## Ca2BiO6As (Cmc21), (221) surface
r2SCAN results
surface energy: 0.8 J/m²

## In3Ni2Y3 (P-62m), (10-10) surface, no spin
r2SCAN results
surface energy: 1.2 J/m²

## Fe14AlGe (Cmmm), (010) surface
r2SCAN results
surface energy: 2.3 J/m²

## Mn3TeO6 (R-3), (10-11) surface
r2SCAN+U results
surface energy: 0.9 J/m²

## Ti3RuO8 (Immm), (010) surface
r2SCAN results
surface energy: 0.8 J/m²

## SbAs2Se6 (C2/c), (20-1) surface
r2SCAN results
surface energy: 0.1 J/m²

## BaAu2S2 (I41/amd), (103) surface, another cut
r2SCAN+rVV10 results
surface energy: 0.6 J/m²

## Zn6VO16P3 (P1), (1-11) surface
r2SCAN results
surface energy: 0.6 J/m²

## Sc15AuBi16S48 (R3), (10-11) surface
r2SCAN results
surface energy: 0.6 J/m²

## Cd5Te4Se (P3m1), (10-11) surface
r2SCAN+rVV10 results
remark: perhaps lowered by a distortion
surface energy: 0.4 J/m²

## CaAs2P (P-1), (100) surface
r2SCAN+rVV10 results
surface energy: 0.6 J/m²

## PaSbO5 (Cmce), (031) surface
r2SCAN results
surface energy: 1.2 J/m²

## uzonite (As4S5), (10-2) surface
r2SCAN+rVV10 results
surface energy: 0.2 J/m²

## ReHg8Cu15Si8Te24S8 (P1), (110) surface
r2SCAN+rVV10 results
surface energy: 0.5 J/m²

## Bi4O9B2 (P21/c), (110) surface
r2SCAN results
surface energy: 0.6 J/m²

## Bi2SnMg (I-42d), (100) surface
r2SCAN+rVV10 results
surface energy: 0.5 J/m²

## ScLiSiO4 (Pnma), (010) surface
r2SCAN results
surface energy: 1.1 J/m²

## AlSr2SbO6 (Fm-3m), (110) surface
r2SCAN+rVV10 results
surface energy: 1.8 J/m²

## MoTaN (P4/nmm), (001) surface
r2SCAN+rVV10 results
surface energy: 1.8 J/m²

## B33 NiZr (Cmcm), (111) surface, no spin
r2SCAN results
surface energy: 1.8 J/m²

## NdRbS2 (R-3m), (0001) surface
r2SCAN results
surface energy: 0.5 J/m²

## La2FeGaO6 (P21/c), (001) surface
r2SCAN+U results
surface energy: 1.2 J/m²

## In5Bi3 (I4/mcm), (103) surface
r2SCAN+rVV10 results
surface energy: 0.5 J/m²

## ThB4 (P4/mbm), (211) surface
r2SCAN results
surface energy: 2.0 J/m²

## Mo4Ta3Ti2 (I4/mmm), (101) surface
r2SCAN results
surface energy: 2.6 J/m²

## PtNi6Hf2 (C2/m), (11-1) surface, no spin
r2SCAN results
surface energy: 2.3 J/m²

## KGe3AsP2 (Pmc21), (011) surface
r2SCAN+rVV10 results
remark: perhaps lowered by a distortion
surface energy: 0.6 J/m²

## CuScSi (P-62m), (20-21) surface
r2SCAN results
surface energy: 1.7 J/m²

## ZrSi2-type TiGe2, (010) surface
r2SCAN results
surface energy: 1.3 J/m²

## CdZnTe2 (I-42d), (102) surface
r2SCAN results
surface energy: 0.3 J/m²

## Sc5Si3 (P63/mcm), (10-12) surface
PBEsol results
surface energy: 1.5 J/m²

## Cu2Sc5 (C2/c), (11-2) surface
r2SCAN results
surface energy: 1.4 J/m²